[VASP (HSE06 single points, Freysoldt)] single Sn dopant in the polar phase of HfO₂ at a relative chemical potential Δμ(O) of −2 eV: trap depth of the first electron = 1.18 eV, optical trap depth E_opt for the first electron = 2.43 eV, U parameter of the defect centre = -0.345 eV, binding energy E_bind = 0.000 eV